## ScAl3 (space group Pm-3m), Mn_Al defect
RPBE results
on-site magnetic moment of the Mn point defect, component along the net moment of the supercell: 3.18 μ_B

## Mo (space group Im-3m), Mn_Mo defect
RPBE results
remark: it's magnetic in only some functionals
on-site magnetic moment of the Mn point defect, component along the net moment of the supercell: 2.81 μ_B

## AlNi (space group Pm-3m), Mn_Al defect
PBEsol results
on-site magnetic moment of the Mn point defect, component along the net moment of the supercell: 3.24 μ_B

## CuAl2 (space group I4/mcm), Mn on Cu's site
PBEsol results
remark: it's magnetic in only some functionals
on-site magnetic moment of the Mn point defect, component along the net moment of the supercell: 1.67 μ_B

## Nb (space group Im-3m), Mn_Nb defect
PBEsol results
remark: it's magnetic in only some functionals
on-site magnetic moment of the Mn point defect, component along the net moment of the supercell: 1.66 μ_B